First-principles data

crystal & case & method & remark & result \\
\hline
amorphous InGaZnO_x (In/Ga/Zn molar ratio 3/2/1) & O atom (bonded to 1 In, 1 Ga and 1 Zn; 2.85 Å from the defect) at an O vacancy holding two H (charge +2; as one H on metal and a hydroxyl; the missing O was bonded to 2 In, 1 Ga and 1 Zn; nearest metals Ga at 1.9 Å, Zn at 2.4 Å, In at 2.7 Å, In at 3.0 Å and In at 3.7 Å) & r2SCAN & such values missed their lab check; a learned potential made the glass & electric quadrupole coupling constant C_Q of the O-17 nucleus 5.28 MHz; asymmetry parameter η of the electric field gradient tensor 0.58 \\
O vacancy in the vicinity of the a-In₃GaZn₂O₈/a-Al₂O₃ interface & 3.3 Å into the amorphous Al2O3 from interface 1, at a site bonded to 4 Al & HSE06 & one site in one model; one charge is only metastable; not converged with the cell's size; a lower structure may be missing; this method missed its lab check & Et − Ev (+2/0), a-In₃GaZn₂O₈ 3.80 eV; thermodynamic transition level (+2/0), energy below the conduction band minimum of amorphous In₃GaZn₂O₈ -1.54 eV; Et − Ev (+2/0), a-Al₂O₃ 3.80 eV; thermodynamic transition level (+2/0), energy below the conduction band minimum of amorphous Al₂O₃ 1.64 eV \\